DFT results

| formula | case | theory | remark | in-plane infrared intensity I_x + I_y per cell [km/mol] |
|---|---|---|---|---|
| Si(001)-2×1 with all other surface sites capped by Cl | band of the bend of SiH bonded to three Si (2 modes per cell) at the reacting site after the step H2Se(g) → SeH* + H* (at the two atoms of one dimer (bare Si and bare Si)), computational cell 2.4 nm² in area | GGA-PBEsol | not checked against measurements; the product may have lower forms; rough, from few k-points | 510 |